DFT results

r²SCAN+D3(BJ) gives ordered PtSe1.5Te0.5 (P-3m1, trigonal) (-1% equibiaxial strain in (0001)) a lattice constant a of 3.785 Å, a lattice constant c of 20.91 Å, a density of 9.665 g/cm³, a mean distance to the nearest neighbour of 2.557 Å, a shortest distance from Pt to its first shell of neighbours of 2.526 Å and a longest distance from Pt to its first shell of neighbours of 2.645 Å.
PBE+D3(BJ) predicts that Cl6Mg2Zn (C2/m, monoclinic) (+2% equibiaxial strain in (100)) has a lattice constant a of 6.183 Å, a lattice constant b of 10.99 Å, a lattice constant c of 6.327 Å, a density of 2.690 g/cm³, a mean distance to the nearest neighbour of 2.479 Å and a shortest distance from Mg to its first shell of neighbours of 2.489 Å.
DFT-PBE predicts that ordered In0.8Ga0.2P0.4Sb0.6 (R3m, rhombohedral) (+1.6% strain applied along the [0001] axis) has a lattice constant a of 4.427 Å, a lattice constant c of 55.32 Å, a density of 5.074 g/cm³, a mean distance to the nearest neighbour of 2.665 Å, a shortest distance from Ga to its first shell of neighbours of 2.403 Å and a longest distance from Ga to its first shell of neighbours of 2.403 Å.
DFT-PBEsol predicts that Fe2CoNi (Pmmm) has a lattice constant a of 2.480 Å, a lattice constant b of 3.477 Å, a lattice constant c of 4.995 Å, a density of 8.839 g/cm³, a mean distance to the nearest neighbour of 2.472 Å and a shortest distance from Ni to its first shell of neighbours of 2.477 Å.